DFT results

* HfVSe4 [C2/m]: r2SCAN+rVV10 modulus of rigidity 21.4 GPa, E-modulus 53.5 GPa, Poisson's ratio σ 0.25, ρ$_{calc}$ 6.59 g/cm3, bulk modulus (K) 30.1 GPa, universal anisotropy factor A$_U$ 2.4
* Ti$_2$AlC [#160]: r²SCAN average Ti Bader charge 1.42 e, average Al Bader charge -0.76 e, average C Bader charge -2.08 e
* AcIn(PO$_4$)$_2$ [#147]: r2SCAN shifted to the HSE06 gap RI at 589 nm (polarization ⊥ c) 1.72, refractive index along the c axis at 589 nm 1.75
* AgBiCuO4 [Imma]: r²SCAN calculated band gap E$_g$ 0.0 eV
* Ti2PdAl [Cmmm]: r²SCAN DOS at E$_F$ 0.63 per eV per atom
* KScSn$_2$Cl$_8$ [#2]: r2SCAN+rVV10 potassium electric field gradient (V$_{zz}$) -1.89 ×10²¹ V/m², potassium electric field gradient (EFG) asymmetry parameter 0.25, absolute value of the nuclear quadrupole coupling constant of potassium 2.75 MHz, highest NQR transition frequency for K 1.39 MHz, scandium electric field gradient (V$_{zz}$) 2.32 ×10²¹ V/m², scandium electric field gradient (EFG) asymmetry parameter 0.69
* Zr6AgC4 [Cmcm]: r²SCAN absorptive part of the interband relative permittivity at 3 eV 12, absorptive part of the interband relative permittivity at 5 eV 9.0
* Fe4Ir [I4/m]: r²SCAN modulus of rigidity 87.7 GPa, E-modulus 230 GPa, Poisson's ratio σ 0.31, ρ$_{calc}$ 11.1 g/cm3, bulk modulus (K) 206 GPa, universal anisotropy factor A$_U$ 0.60
* RaSr$_3$Pd$_2$O$_4$F$_4$ [#99]: r²SCAN calculated band gap E$_g$ 0.0 eV
* ScRu$_2$Si [#225]: r²SCAN enthalpy of formation -0.7 eV per atom
* La2RhAs2 [P63/mmc]: r2SCAN+rVV10 real part of the dielectric constant at a wavelength of 633 nm 4.2, imaginary part of the dielectric constant at a wavelength of 633 nm 10
* CsZn2HP2O8 [Cmce]: HSE06 calculated E$_g$ (direct) 6.03 eV, calculated SOC-corrected band gap 6.03 eV